Calculated properties

Within r²SCAN, Cu2PS4 (I-42m) is found to have a width of hyperbolic range of 0.00 eV and a mean interband ε2 from 800 to 2500 nm of 4.5.
Within r²SCAN, SrZn2InAl (I4mm) is found to have a width of hyperbolic range of 0.00 eV and a mean interband ε2 from 800 to 2500 nm of 20.
Tl2PaSn2S6 (C2/m) was studied in r2SCAN+rVV10, where its width of hyperbolic range equals 0.50 eV and its mean interband ε2 from 800 to 2500 nm equals 1.0.
Ti4ZnGeN2 (P-6m2) was studied in r²SCAN, where its width of hyperbolic range equals 0.00 eV and its mean interband ε2 from 800 to 2500 nm equals 45.
Within r²SCAN, PtTl2 (I4/mcm) is found to have a width of hyperbolic range of 0.00 eV and a mean interband ε2 from 800 to 2500 nm of 62.
Y2RhPt3In2 (P3m1) was studied in r²SCAN, where its width of hyperbolic range equals 0.00 eV and its mean interband ε2 from 800 to 2500 nm equals 43.
Within r²SCAN, CeIrAlH2 (P6_3/mmc) is found to have a width of hyperbolic range of 0.00 eV and a mean interband ε2 from 800 to 2500 nm of 22.
Within r²SCAN, HfPdAg (I4mm) is found to have a width of hyperbolic range of 0.00 eV and a mean interband ε2 from 800 to 2500 nm of 12.
Within r²SCAN, Li3Sn2 (P2_1/m) is found to have a width of hyperbolic range of 0.25 eV and a mean interband ε2 from 800 to 2500 nm of 25.
Within r²SCAN, La2RhAgC (P4/mmm) is found to have a width of hyperbolic range of 0.00 eV and a mean interband ε2 from 800 to 2500 nm of 21.
Y5Ag4Au (P4/mmm) was studied in r²SCAN, where its width of hyperbolic range equals 0.00 eV and its mean interband ε2 from 800 to 2500 nm equals 28.
DyMgPd (P-62m) was studied in r²SCAN, where its width of hyperbolic range equals 0.00 eV and its mean interband ε2 from 800 to 2500 nm equals 43.
Ba2Pd3In6 (P-62m) was studied in r²SCAN, where its width of hyperbolic range equals 0.00 eV and its mean interband ε2 from 800 to 2500 nm equals 43.
Within r²SCAN, Ti4CN2 (Cmcm) is found to have a width of hyperbolic range of 0.00 eV and a mean interband ε2 from 800 to 2500 nm of 48.
Within r²SCAN, LaZn4 (Cmcm) is found to have a width of hyperbolic range of 0.00 eV and a mean interband ε2 from 800 to 2500 nm of 48.
BaCu3Al2 (Cmcm) was studied in r²SCAN, where its width of hyperbolic range equals 0.00 eV and its mean interband ε2 from 800 to 2500 nm equals 38.
ScPdGa4 (Cmcm) was studied in r²SCAN, where its width of hyperbolic range equals 0.00 eV and its mean interband ε2 from 800 to 2500 nm equals 44.
Ba2Cd (I4/mmm) was studied in r2SCAN+rVV10, where its width of hyperbolic range equals 0.00 eV and its mean interband ε2 from 800 to 2500 nm equals 23.
Within r²SCAN, Y6IrCu2 (Immm) is found to have a width of hyperbolic range of 0.00 eV and a mean interband ε2 from 800 to 2500 nm of 33.
Within r²SCAN, α-zirconium is found to have a width of hyperbolic range of 0.00 eV and a mean interband ε2 from 800 to 2500 nm of 45.
La2Ag3AuGa4 (P-4m2) was studied in r²SCAN, where its width of hyperbolic range equals 0.00 eV and its mean interband ε2 from 800 to 2500 nm equals 32.
Within r²SCAN, SrPd6Cu6 (Immm) is found to have a width of hyperbolic range of 0.00 eV and a mean interband ε2 from 800 to 2500 nm of 30.
MgZr2Ni9 (P4/mmm) was studied in r²SCAN, where its width of hyperbolic range equals 0.00 eV and its mean interband ε2 from 800 to 2500 nm equals 30.
YZr5 (P-62m) was studied in r²SCAN, where its width of hyperbolic range equals 0.00 eV and its mean interband ε2 from 800 to 2500 nm equals 47.
La2AgO2 (I4/mmm) was studied in r²SCAN, where its width of hyperbolic range equals 1.16 eV and its mean interband ε2 from 800 to 2500 nm equals 3.0.
Within r²SCAN, CaRh3Si2 (P6/mmm) is found to have a width of hyperbolic range of 0.00 eV and a mean interband ε2 from 800 to 2500 nm of 18.
Sr2YPd4Ga3 (P-4m2) was studied in r²SCAN, where its width of hyperbolic range equals 0.00 eV and its mean interband ε2 from 800 to 2500 nm equals 36.
Ca4Pd2Ag5 (P2/m) was studied in r²SCAN, where its width of hyperbolic range equals 0.00 eV and its mean interband ε2 from 800 to 2500 nm equals 20.
Within r²SCAN, Ga6Sn (P4/nbm) is found to have a width of hyperbolic range of 0.00 eV and a mean interband ε2 from 800 to 2500 nm of 134.
AuSb2As2 (C2/m) was studied in r2SCAN+rVV10, where its width of hyperbolic range equals 0.66 eV and its mean interband ε2 from 800 to 2500 nm equals 59.
Within r²SCAN, SmIr2Si2 (P4/nmm) is found to have a width of hyperbolic range of 0.00 eV and a mean interband ε2 from 800 to 2500 nm of 30.
SrIrPtGa2 (P4/nmm) was studied in r²SCAN, where its width of hyperbolic range equals 0.00 eV and its mean interband ε2 from 800 to 2500 nm equals 41.